Compound, Symmetry, Case, Theory, Result
Bi2OSF2, "Pmc2_1, orthorhombic", "(110) surface plane, thickness t = 3.4 Å", DFT (PBEsol), surface energy σ 0.3 J m⁻²
RbKTl2Cl4, P2/m, "neutral Cl interstitial, 32-atom cell, from the pure elements", SevenNet-0 (machine-learned potential), E_form -0.3 eV